| Compound | Symmetry | System | Functional | Defect formation enthalpy ΔH_f [eV] |
|---|---|---|---|---|
| NaPt3B | #191 | neutral Na vacancy defect (14-fold site), supercell size: 30 atoms, reference: pure elements | r²SCAN+D3(BJ)-ATM | 1.8 |